{"formula": "Pt2MnGa", "sg": "Fm-3m", "case": "on the lattice of Ni2MnGa", "xc": "r2SCAN", "total magnetic moment per atom [Bohr magnetons per atom]": 1.0}
{"formula": "LaBiLu₂O₆", "sg": "P-3m1", "xc": "SevenNet-0 (machine-learned potential)", "cell volume per atom [Å³ per atom]": 16}